First-principles data

hexagonal KGeP (P63mc, no. 186) / r2SCAN / ρ 3.14 g/cc / energy relative to competing phases 33 meV atom⁻¹ / atomization energy per atom 3.09 eV atom⁻¹
wurtzite MnO (P63mc) / r2SCAN+U / ρ 4.43 g/cc / energy relative to competing phases -57 meV atom⁻¹; vs measured: MnO (manganosite, Fm-3m): density = 5.365 g/cm³ (from cell volume)
InAlN2 (Pna21) / r2SCAN / ρ 5.54 g/cc / energy relative to competing phases 14 meV atom⁻¹ / atomization energy per atom 4.74 eV atom⁻¹
hexagonal Na2Se (P63/mmc, no. 194) / r2SCAN / ρ 3.06 g/cc / energy relative to competing phases 86 meV atom⁻¹ / atomization energy per atom 2.74 eV atom⁻¹; vs measured: Na2Se (Fm-3m): density = 2.6 g/cm³, cohesive energy = 2.72 eV per atom (heats of formation)
monoclinic Ca2Cs2TeO6 (C2/m, no. 12) / r2SCAN / ρ 4.61 g/cc / energy relative to competing phases 29 meV atom⁻¹ / atomization energy per atom 4.41 eV atom⁻¹
tetragonal GaZr2 (I4/mcm, no. 140) / r2SCAN / ρ 6.86 g/cc / energy relative to competing phases -13 meV atom⁻¹ / atomization energy per atom 5.27 eV atom⁻¹ / DOS(EF) 0.85 per eV per atom
monoclinic KAs2 (C2/m, no. 12) / r2SCAN / ρ 3.58 g/cc / atomization energy per atom 2.65 eV atom⁻¹
orthorhombic Sc4GeS2 (Cmcm, no. 63) / r2SCAN / ρ 3.87 g/cc / energy relative to competing phases 27 meV atom⁻¹ / atomization energy per atom 5.24 eV atom⁻¹ / DOS(EF) 0.65 per eV per atom